Simulation summary

bare TiN(100) versus amorphous Si3N4 with 4.3 NH2 and 4.3 NH per nm², initial uptake of (1-ethyl-1,4-cyclohexadiene)(ethylbenzene)ruthenium after the inhibitor aniline (100 Pa; a full layer wherever it stays), precursor at 10 Pa
functional: transition-state theory on r2SCAN+rVV10 (no better than guessing on published processes)
remark: this method missed its lab check on sticking probabilities; first steps on ideal surfaces, not a film's selectivity; one patch of a glass that a learned potential made; the slab has a lower form; this approach missed its lab check on selectivity; uptake on Si3N4 is rough; uptake on TiN(100) is rough
orders of magnitude in uptake-rate ratio, TiN(100) over Si<sub>3</sub>N<sub>4</sub>, at 250 °C: -43.1
orders of magnitude in uptake-rate ratio, TiN(100) over Si<sub>3</sub>N<sub>4</sub>, at 350 °C: -36.6